First-principles data

compound	space group	case	method	remark	result
Hf3ZrSe8	P1	-	rev-vdW-DF2	doubtful: it includes the strain energy of another functional's geometry	excess enthalpy over a mechanical mixture of Pca21 ZrSe2 and Pca21 HfSe2 -0.078 meV atom⁻¹
RuB2	Pmmn	Mg substituting for Ru, 1 in 8	r2SCAN	-	energy of substitution 2.54 eV
D0c Pt3Al	-	point defect Ge(Pt) (site 1 of 2), 1 in 24	HSE06	-	energy of substitution -0.28 eV
Ta3Nb5Co8	Cm	-	r2SCAN	-	crystal density 10.86 g cm⁻³; nearest-neighbor distance averaged over all atoms 2.526 Å; cell length a 9.972 Å; cell parameter along the b axis 7.856 Å; c lattice constant 6.577 Å; β (conventional cell) 118.6 deg
Pt3CuAl2	P4/mmm	(110) surface, 8.0 Å film	MACE-MPA-0 (machine-learned potential)	-	surface energy σ 1.32 J m-2
Al1 Ca2 Ni3 Si4	#115	point defect Sn(Al), 1 in 4	HSE06	doubtful: it includes the strain energy of another functional's geometry	energy of substitution 0.94 eV
B1 Pd2	#58	point defect Cu(Pd), 1 in 16	r2SCAN	-	cell length a 4.626 Å; cell parameter along the b axis 5.193 Å; c lattice constant 3.148 Å; average bond length at the dopant site (3 nearest neighbors) 2.131 Å; atomic volume change ΔΩ/Ω_0 -0.637 %
Ga4BP5	I-4m2	Sb substituting for P (site 2 of 3), 1 in 25	PBEsol	-	energy of substitution 0.83 eV